{"formula": "parallel bilayer of CdI2-type ZnBr2 on SnS2 midway between AbC AbC and AbC BcA stacking", "case": "anion positions in capital letters, lowest plane first, strained to remove the lattice mismatch", "xc": "rev-vdW-DF2", "remark": "not checked against measurements", "electrostatic potential offset between vacuum plateaus (top minus bottom) [mV]": 102.1}
{"formula": "3-layer stack of α-In2Se3-type In2S3 (fourfold side up) in AcBbA BaCcB CbAaC stacking", "case": "site order: bottom to top, uppercase = anion", "xc": "LDA", "remark": "not checked against measurements; rough, as the gap is nearly or fully closed", "electrostatic potential offset between vacuum plateaus (top minus bottom) [mV]": 2925.8, "OOP 2D polarization (positive when pointing up) [pC/m]": 25.906}
{"formula": "bilayer of α-In2Se3-type Ga2Te3 (fourfold side down) in AbBcA AbBcA stacking", "case": "site order: bottom to top, uppercase = anion", "xc": "rev-vdW-DF2", "remark": "not checked against measurements; rough, as the gap is nearly or fully closed; a layer's own planes slip at some shifts, so it may keep its form only by symmetry", "electrostatic potential offset between vacuum plateaus (top minus bottom) [mV]": -839.0}
{"formula": "bilayer of GaSe-type Ga2SSe (Se-Ga-Ga-S from the bottom) on HfS2 midway between AbC AbbA and AbC BccB stacking", "case": "anion positions in capital letters, lowest plane first, strained to remove the lattice mismatch", "xc": "HSE06-D3(BJ) on r2SCAN+rVV10 geometries", "remark": "not checked against measurements", "electrostatic potential offset between vacuum plateaus (top minus bottom) [mV]": -196.0}
{"formula": "a bilayer of SnSSe (S-Sn-Se from the bottom) on ZrS2 in AbC BaC stacking", "case": "sites lettered from the bottom, anions in capitals, strained to a common lattice", "xc": "optB86b-vdW", "remark": "not checked against measurements", "electrostatic potential offset between vacuum plateaus (top minus bottom) [mV]": 285.4, "interlayer shear mode frequency in the rigid-layer approximation [cm⁻¹]": 15.2, "out-of-plane rigid-layer mode frequency [cm⁻¹]": 33.8}
{"formula": "bilayer of GaSe-type GaInS2 (S-Ga-In-S from the bottom) in AbbA BaaB stacking", "case": "site order: bottom to top, uppercase = anion", "xc": "r2SCAN+rVV10", "remark": "not checked against measurements", "electrostatic potential offset between vacuum plateaus (top minus bottom) [mV]": -788.8, "areal density of electrons transferred from the bottom to the top layer [×10¹² cm⁻²]": -0.62}
{"formula": "bilayer of boron phosphide on WSSe (S-W-Se from the bottom) in AbA Ca stacking", "case": "anion positions in capital letters, lowest plane first, strained to remove the lattice mismatch", "xc": "optB86b-vdW", "remark": "not checked against measurements", "electrostatic potential offset between vacuum plateaus (top minus bottom) [mV]": 838.0, "out-of-plane rigid-layer mode frequency [cm⁻¹]": 50.0}
{"formula": "a bilayer of BiTeCl (Te-Bi-Cl from the bottom) in AbC CbA stacking", "case": "sites lettered from the bottom, anions in capitals", "xc": "rev-vdW-DF2", "remark": "not checked against measurements", "electrostatic potential offset between vacuum plateaus (top minus bottom) [mV]": -2006.6}
{"formula": "AP-stacked heterobilayer of GaSe-structured AlSe over SnS2 with the AbC AccA stacking sequence", "case": "anion positions in capital letters, lowest plane first, strained to remove the lattice mismatch", "xc": "HSE06-D3(BJ) on r2SCAN+rVV10 geometries", "remark": "not checked against measurements", "electrostatic potential offset between vacuum plateaus (top minus bottom) [mV]": 66.6}
{"formula": "vertically stacked bilayer of SnSSe over SnS2 (SnSSe ordered S-Sn-Se from below) in AbC CbA stacking", "case": "anion positions in capital letters, lowest plane first, strained to remove the lattice mismatch", "xc": "HSE06-D3(BJ) on r2SCAN+rVV10 geometries", "remark": "not checked against measurements", "electrostatic potential offset between vacuum plateaus (top minus bottom) [mV]": 317.4}
{"formula": "ZrSSe(Se-Zr-S)/ZrSe2, halfway between AbC AbC and AbC BcA, ZrSSe on top and its atoms listed from the bottom", "case": "anion positions in capital letters, lowest plane first, strained to remove the lattice mismatch", "xc": "rev-vdW-DF2", "remark": "not checked against measurements", "electrostatic potential offset between vacuum plateaus (top minus bottom) [mV]": 55.0}
{"formula": "a bilayer of GaSe-type GaInSe2 (Se-In-Ga-Se from the bottom) on SnSe2 in AbC AccA stacking", "case": "sites lettered from the bottom, anions in capitals, strained to a common lattice", "xc": "HSE06-D3(BJ) on r2SCAN+rVV10 geometries", "remark": "not checked against measurements", "electrostatic potential offset between vacuum plateaus (top minus bottom) [mV]": 324.3}
{"formula": "AbbA BccB In2SSe homobilayer of GaSe-type layers, sequence S-In-In-Se / Se-In-In-S from the bottom up", "case": "site order: bottom to top, uppercase = anion", "xc": "HSE06-D3(BJ) on r2SCAN+rVV10 geometries", "remark": "not checked against measurements", "electrostatic potential offset between vacuum plateaus (top minus bottom) [mV]": -5.7}
{"formula": "a bilayer of GaSe-type GaInS2 (S-Ga-In-S from the bottom) on SnSe2 in AbC AccA stacking", "case": "sites lettered from the bottom, anions in capitals, strained to a common lattice", "xc": "HSE06-D3(BJ) on r2SCAN+rVV10 geometries", "remark": "not checked against measurements", "electrostatic potential offset between vacuum plateaus (top minus bottom) [mV]": -351.1}
{"formula": "SnSSe(Se-Sn-S)/PtSe2, halfway between AbC AbC and AbC BcA, SnSSe on top and its atoms listed from the bottom", "case": "anion positions in capital letters, lowest plane first, strained to remove the lattice mismatch", "xc": "HSE06-D3(BJ) on r2SCAN+rVV10 geometries", "remark": "not checked against measurements", "electrostatic potential offset between vacuum plateaus (top minus bottom) [mV]": -238.9}
{"formula": "HfSSe/HfS2 van der Waals bilayer in AbC AbC stacking, upper HfSSe layer with S facing HfS2, Se facing vacuum and Hf in between", "case": "anion positions in capital letters, lowest plane first, strained to remove the lattice mismatch", "xc": "HSE06-D3(BJ) on r2SCAN+rVV10 geometries", "remark": "not checked against measurements", "electrostatic potential offset between vacuum plateaus (top minus bottom) [mV]": -27.7}
{"formula": "ZrSSe stacked AbC AcB on a ZrS2 layer, its Se side down and S side up (Se-Zr-S)", "case": "anion positions in capital letters, lowest plane first, strained to remove the lattice mismatch", "xc": "rev-vdW-DF2", "remark": "not checked against measurements", "electrostatic potential offset between vacuum plateaus (top minus bottom) [mV]": 86.7, "interlayer shear mode frequency in the rigid-layer approximation [cm⁻¹]": 16.2, "out-of-plane rigid-layer mode frequency [cm⁻¹]": 38.0}
{"formula": "an antiparallel bilayer of MgI2 in AbC AcB stacking", "case": "sites lettered from the bottom, anions in capitals", "xc": "optB86b-vdW", "remark": "not checked against measurements", "electrostatic potential offset between vacuum plateaus (top minus bottom) [mV]": 7.6, "interlayer shear mode frequency in the rigid-layer approximation [cm⁻¹]": 12.8, "out-of-plane rigid-layer mode frequency [cm⁻¹]": 25.9, "site-averaged interlayer electrostatic potential difference φ_upper − φ_lower [mV]": 6.7}
{"formula": "parallel bilayer GaS with AbbA BccB stacking", "case": "+2% in-plane biaxial strain, sites labeled bottom to top, uppercase for anions and lowercase for cations", "xc": "HSE06-D3(BJ) on r2SCAN+rVV10 geometries", "remark": "not checked against measurements", "electrostatic potential offset between vacuum plateaus (top minus bottom) [mV]": -1.2}
{"formula": "bilayer of GaSe-type Ga2SeTe (Se-Ga-Ga-Te from the bottom) on SnSe2 in AbC CbbC stacking", "case": "anion positions in capital letters, lowest plane first, strained to remove the lattice mismatch", "xc": "rev-vdW-DF2", "remark": "not checked against measurements; rough, as the gap is nearly or fully closed", "electrostatic potential offset between vacuum plateaus (top minus bottom) [mV]": 512.1}
{"formula": "a bilayer of BiTeBr (Te-Bi-Br from the bottom) in AbC AbC stacking", "case": "sites lettered from the bottom, anions in capitals", "xc": "r2SCAN+rVV10", "remark": "not checked against measurements", "electrostatic potential offset between vacuum plateaus (top minus bottom) [mV]": -1599.0, "areal density of electrons transferred from the bottom to the top layer [×10¹² cm⁻²]": -0.36}
{"formula": "an antiparallel bilayer of MgBr2 on ZrSe2 in AbC BaC stacking", "case": "sites lettered from the bottom, anions in capitals, strained to a common lattice", "xc": "HSE06-D3(BJ) on r2SCAN+rVV10 geometries", "remark": "not checked against measurements", "electrostatic potential offset between vacuum plateaus (top minus bottom) [mV]": 60.6}